Formula; Functional; Remark; Energy of substitutional W above the most favourable W configuration there [eV]; Energy difference between the substitutional W–vacancy pair on Ru sites and the most stable state of W there [eV]; Energy difference between the W interstitial or interstitialcy and the most stable state of W there [eV]
W diffusion along the Σ7 (21-30)[0001] symmetric tilt grain boundary in hcp Ru; GGA-PBEsol; the same calculation in r2SCAN missed its lab check; 0.00; 1.31; 1.56